First-principles data

r2SCAN+rVV10 run on RbCuMgSe2 (space group Cmme, #67) finished: electron effective mass m* = 0.42 m0
r²SCAN run on Li2PbSiS4 (space group I-42m, #121) finished: electron effective mass m* = 0.49 m0
r²SCAN run on Ag2Se (space group Cmcm, #63) finished: electron effective mass m* = 0.29 m0 [measured: Ag2Se (P212121): electron mass 0.12 m_e]
r2SCAN+rVV10 run on RuOF2 (space group Pca21) finished: electron effective mass m* = 4.00 m0
r²SCAN run on TbDyO2Se (space group P3m1, #156) finished: electron effective mass m* = 0.63 m0
r2SCAN+rVV10 run on Ba6RhAs2I3 (space group C2/m) finished: electron effective mass m* = 1.40 m0
r²SCAN run on NaCd2GaS4 (space group I-42m, #121) finished: electron effective mass m* = 0.22 m0
r2SCAN+rVV10 run on CsScP2Se2S5 (space group C2) finished: electron effective mass m* = 0.69 m0